{"compound": "the reaction CH3CH(CH3)OH* → CH3CH(CH3)O* + H* on Mo(110) precovered with 8.0 Cl per nm²", "system": "1.12 nm² cell", "method": "rev-vdW-DF2", "remark": "this method missed its lab check on clean surfaces' barriers; the layer rearranges into a higher form than its reference, and a lower one may exist", "activation barrier relative to the adsorbed reactant [eV]": 0.68}
{"compound": "the reaction CH3CH(CH3)OH* → CH3CH(CH3)O* + H* on Rh(111) precovered with 9.9 F per nm²", "system": "1.01 nm² cell", "method": "rev-vdW-DF2", "remark": "this method missed its lab check on clean surfaces' barriers", "activation barrier relative to the adsorbed reactant [eV]": 1.75, "coverage-induced shift of the transition-state energy from its clean-surface value, both relative to the gas phase [eV]": 0.19}
{"compound": "CH3CH(CH3)OH* → CH3CH(CH2)OH* + H* on Ru(0001) already carrying 9.8 × 10¹⁴ CO/cm²", "system": "1.02 nm² cell", "method": "RPBE//rev-vdW-DF2", "remark": "the reactant is unbound in this method, so this means little", "activation barrier relative to the adsorbed reactant [eV]": 1.43}